Calculated properties

Formula & Functional & Remark & Result \\
\hline
surface reaction CH$_{3}$NH_ads → CH$_{2}$NH_ads + H_ads on single-crystal Mo(321) & RPBE//rev-vdW-DF2 & not checked against measurements & surface reaction energy ΔE, each adsorbate in its own cell 0.03 eV \\
elementary step AlH$_{3}$Cl* + CoCl* → AlH$_{2}$Cl* + CoHCl* on Al/Co-terminated CoAl(110) & RPBE//rev-vdW-DF2 & the program warned about an electronic state & activation energy E$_{a}$ (reference: reactants adsorbed separately) 1.34 eV \\